Simulation summary

When monoclinic Sn₃AsTeSe (P2₁/m) is calculated with r²SCAN+rVV10, the Vzz(Se) is 5.70 ×10²¹ V/m² and the ηQ(Se) is 0.52.